Calculated properties

Crystal; Case; Functional; Remark; lg of the substrate-to-substrate uptake rate ratio, Co(0001) divided by SiOCH, T = 250 °C; lg of the substrate-to-substrate uptake rate ratio, Co(0001) divided by SiOCH, T = 350 °C
Co(0001) (bare) versus SiOCH, represented by methylated amorphous SiO2 with 2.8 Si–CH3 and 1.4 OH per nm²; "initial uptake of bis(ethylcyclopentadienyl)ruthenium after the inhibitor acetylacetone (enol) (100 Pa; a full layer wherever it stays), precursor supplied at 10 Pa"; transition-state theory on r2SCAN+rVV10 (no better than guessing on published processes); "this method missed its lab check on sticking probabilities; first steps on ideal surfaces, not a film's selectivity; one patch of a glass that a learned potential made; the slab may have a lower form; this approach missed its lab check on selectivity; uptake on Co(0001) may be too high; uptake on SiOCH may be too high"; -4.7; -4.8